We ran PBE0-D3(BJ)//ωB97X-D3(BJ) on gaseous iPr (name: isopropyl radical) and found that its adiabatic ionization energy is 7.37 eV.